Within r²SCAN+rVV10, C6H14F2N2O10Sn2 in P-1, #2 (1 GPa) is found to have a longest distance from O to its first shell of neighbours of 1.274 Å and a change in volume of -3.619 %.